Simulation summary

transition-state theory on optB88-vdW//r²SCAN+rVV10 run on Si(100)-(2×1) with two Cl per dimer, one on each dimer atom, reaction RuO4 → RuO3* + O* (opening one of the surface's Si-Si bonds, with one of its O inserted into a bond of the surface), 10 Pa gas pressure, 1.18 nm² cell (remark: r2SCAN+rVV10 missed its lab check on sticking probabilities; a higher saddle may lie on the way; a lower, reacted state exists; a structure isn't fully relaxed; other bonds change too; the product isn't quite the equation's) finished: log₁₀ of the net reaction rate per surface site (s⁻¹) at 150 °C, side reactions ignored = 4.3, log₁₀ of the net reaction rate per surface site (s⁻¹) at 250 °C, side reactions ignored = 4.3, log₁₀ of the net reaction rate per surface site (s⁻¹) at 350 °C, side reactions ignored = 4.2, log₁₀ of the net reaction rate per surface site (s⁻¹) at 450 °C, side reactions ignored = 4.2
r²SCAN+rVV10 run on clean Co(0001), reaction C2H5O* + H2 → EtOH + H* at a full inhibitor layer of ethanol (bound by EtOH → C2H5O* + ½ H2; 5.4 per nm²), A = 1.47 nm² per cell finished: H–O separation at the saddle point for the bond that forms = 1.29 Å, H-H distance at the transition state, for a bond that the reaction breaks = 1.00 Å, smallest of the 3 scissile oxygen–cobalt bond distances at the transition state = 2.08 Å, longest oxygen–cobalt distance in the transition state among the 3 such bonds broken in the reaction = 2.96 Å, TS imaginary frequency (lower bound) = 976 cm⁻¹, ZPE contribution to the energy of the transition state measured from the separated reactants = 0.05 eV
transition-state theory on r²SCAN+rVV10 run on (2×1)-O/Mo(110) with 1/2 ML of O at 3-fold sites, reaction C4H9S* → C4H8 + S* + H* at a full inhibitor layer of butanethiol (bound by BuSH → C4H9S* + ½ H2; 5.0 per nm²), A = 1.82 nm² per cell (remark: this method missed its lab check on layers' densities and losses; the loss may only thin the layer; with estimated vibrations) finished: log₁₀ of the net reaction rate per surface site (s⁻¹) at 150 °C, side reactions ignored = -3.2, log₁₀ of the net reaction rate per surface site (s⁻¹) at 250 °C, side reactions ignored = -0.1, log₁₀ of the net reaction rate per surface site (s⁻¹) at 350 °C, side reactions ignored = 2.0, log₁₀ of the net reaction rate per surface site (s⁻¹) at 450 °C, side reactions ignored = 3.5
r²SCAN+rVV10 run on a-HfO2 with 6.7 F/nm², MoCl5 adsorbed on a full inhibitor layer of butanethiol (bound by BuSH + F* → C4H9S* + HF; 4.2 per nm²), less one molecule per cell,, A = 1.19 nm² per cell (remark: not checked against measurements; one patch of a glass that a learned potential made; the slab has a lower form) finished: adsorption energy for molecular (undissociated) adsorption, negative if favourable = -1.09 eV
rev-vdW-DF2//r²SCAN+rVV10 run on hydroxylated SiO2(101) in the α-cristobalite phase with 4.9 single (Q³) silanol sites per nm², reaction Mo(CO)6 → Mo(CO)5* + CO, A = 1.63 nm² per cell (remark: not checked against measurements) finished: adsorbed-product state energy with respect to the isolated reactants = 0.40 eV, reaction energy from the separated reactants to the separated products = 0.55 eV, by-product desorption energy = 0.16 eV
transition-state theory on ωB97M-V//r²SCAN+rVV10 run on a-Al2O3 with 7.2 F/nm², tetrakis(tert-butoxo)hafnium adsorbed, A = 2.22 nm² per cell (remark: not checked against measurements; includes a rearrangement of the surface; one patch of a glass that a learned potential made; the slab has a lower form) finished: E_a(molecular desorption, 250 °C) in the Arrhenius rate law = 2.82 eV, decadic logarithm of the molecular desorption rate constant in s⁻¹ at 150 °C = -10.0, decadic logarithm of the molecular desorption rate constant in s⁻¹ at 250 °C = -3.5, decadic logarithm of the molecular desorption rate constant in s⁻¹ at 350 °C = 0.8, decadic logarithm of the molecular desorption rate constant in s⁻¹ at 450 °C = 4.0
transition-state theory on optB88-vdW//r²SCAN+rVV10 run on clean Cu(111), reaction C8H17S* + H2O → OctSH + OH* at a full inhibitor layer of 1-octanethiol (bound by OctSH → C8H17S* + ½ H2; 6.1 per nm²), 10 Pa gas pressure, 1.48 nm² cell (remark: r2SCAN+rVV10 missed its lab check on layers' densities and losses) finished: −k_B d ln k_des/d(1/T) of the gaseous product at 250 °C = 1.76 eV, log10 of the first-order rate constant for desorption of the gaseous product in s⁻¹ at 250 °C = 4.2
rev-vdW-DF2//r²SCAN+rVV10 run on clean Ru(0001), reaction SiH2(NEt2)2 → SiH(NEt2)2* + H* (SiH2(NEt2)2 = bis(diethylamino)silane) at a full inhibitor layer of butanethiol (bound by BuSH → C4H9S* + ½ H2; 5.7 per nm²), less one molecule per cell,, A = 1.57 nm² per cell (remark: not checked against measurements) finished: adsorbed-product state energy with respect to the isolated reactants = 0.70 eV
transition-state theory on rev-vdW-DF2//r²SCAN+rVV10 run on clean TiN(100) surface, reaction [C2H3O2]* + Mo(CO)6 → [C2H3O2]Mo(CO)5* + CO at a full inhibitor layer of acetic acid (bound by AcOH → C2H3O2* + ½ H2; 5.6 per nm²), 10 Pa gas pressure, 1.78 nm² cell (remark: not checked against measurements; other bonds change too; with estimated vibrations) finished: k_B T² d ln k/dT for the reaction from the adsorbed state at 250 °C = 2.33 eV, log10[k(250 °C)/s⁻¹] for the adsorbed precursor state reacting = -11.8, common logarithm of the rate coefficient for the reverse process (per second) at 250 °C = 5.8, decadic logarithm of the reaction probability per incident molecule at 250 °C = -25.8
optB88-vdW//r²SCAN+rVV10 run on bare W(110), reaction MoCl5 → MoCl4* + Cl* at a full inhibitor layer of CF3C2H4SH (bound by CF3C2H4SH → C3H4SF3* + ½ H2; 6.1 per nm²), 1.48 nm² cell (remark: not checked against measurements; an inhibitor lifts off the surface, over an unknown barrier; includes a rearrangement of the surface; the inhibitors move aside, over an unknown barrier; the top may be a constrained point on the way into the layer) finished: transition-state energy relative to the separated reactants = 3.33 eV, change in transition-state energy due to the inhibitor (inhibited − uninhibited, most favorable site on each) = 9.32 eV
transition-state theory on optB88-vdW//r²SCAN+rVV10 run on θ-TaN(0001), with a full layer of NH in the places of the next N, reaction N-H* + MoO2Cl2 → N-MoOCl2(OH)*, 10 Pa gas pressure, 0.89 nm² cell (remark: r2SCAN+rVV10 missed its lab check on sticking probabilities; a structure isn't fully relaxed; its electronic state is in doubt) finished: common logarithm of the rate coefficient for the reverse process (per second) at 250 °C = -0.4
transition-state theory on r²SCAN+rVV10 run on amorphous Si3N4 surface with 4.3 NH2 nm⁻² and 4.3 NH nm⁻², tetrakis(dimethylamido)hafnium adsorbed on a full inhibitor layer of pinacolborane (bound by HBpin + H* → BC6H12O2* + H2; 1.7 per nm²), less one molecule per cell,, A = 1.16 nm² per cell (remark: not checked against measurements; crowded by its periodic images; one patch of a glass that a learned potential made; the slab has a lower form; with estimated vibrations) finished: E_a(molecular desorption, 250 °C) in the Arrhenius rate law = 1.23 eV, log10 of the prefactor of molecular desorption in s⁻¹ at 250 °C = 24.7, decadic logarithm of the molecular desorption rate constant in s⁻¹ at 150 °C = 10.1, decadic logarithm of the molecular desorption rate constant in s⁻¹ at 250 °C = 12.9
transition-state theory on r²SCAN+rVV10 run on amorphous MoO3 with 4.1 OH per nm² (a model of molybdenum's native oxide), tricarbonyl(trimethylenemethane)ruthenium adsorbed on a full inhibitor layer of bis(dimethylamino)dimethylsilane (bound by SiMe2(NMe2)2 + H* → SiC4H12N* + C2H7N; 2.0 per nm²), 1.46 nm² cell (remark: not checked against measurements; one patch of a glass that a learned potential made; with estimated vibrations) finished: decadic logarithm of the molecular desorption rate constant in s⁻¹ at 150 °C = 12.2
transition-state theory on HSE06-D3(BJ)//r²SCAN+rVV10 run on wurtzite CoO(0001) with 5.7 bridging OH per nm² (a model of native cobalt oxide), tetrakis(dimethylamido)hafnium adsorbed on a full inhibitor layer of butylphosphonic acid (bound by BuPO3H2 → PC4H10O3* + H*; 2.8 per nm²), 10 Pa gas pressure, 1.40 nm² cell (remark: not checked against measurements; with estimated vibrations) finished: log10 of the equilibrium site occupancy (fraction of sites) by the intact molecule at 250 °C, neglecting reactions = -6.4
transition-state theory on ωB97M-V//r²SCAN+rVV10 run on Ge(100)-(2×1), with one H on each dimer atom, aniline adsorbed, 1.28 nm² cell, gas at 10 Pa (remark: not checked against measurements) finished: log10 of the equilibrium site occupancy (fraction of sites) by the intact molecule at 250 °C, neglecting reactions = -8.3
transition-state theory on optB88-vdW//r²SCAN+rVV10 run on hydroxylated monoclinic ZrO2(-111), with 4.5 bridging OH per nm², carrying the product of O-H* + MoOF4 → O-MoOF3* + HF, reaction MoOF3* + H2 → MoHF3(OH)*, 1.33 nm² cell, gas at 10 Pa (remark: not checked against measurements; includes a rearrangement of the surface; with estimated vibrations) finished: log10[k(250 °C)/s⁻¹] for the adsorbed precursor state reacting = -2.2